Calculated properties

r2SCAN molecular dynamics run on cubic Ga1 P1 (F-43m), recoiling Ga atom, bonded to 4 P, 144-atom cell at 0 K, kicked along [1 1 0.17], 28° from pointing at a bonded neighbour, on a line that passes 0.5 Å from the Ga atom 3.8 Å ahead, one trajectory after a recoil of 35.7 eV finished: PE at 57.6 fs, referenced to the perfect lattice = 17.44 eV, PE at 86.4 fs, referenced to the perfect lattice = 22.83 eV, PE at 130.55 fs, referenced to the perfect lattice = 26.90 eV, PE at 194.48 fs, referenced to the perfect lattice = 25.86 eV, PE at 291.74 fs, referenced to the perfect lattice = 22.76 eV, PE at 434.2 fs, referenced to the perfect lattice = 19.21 eV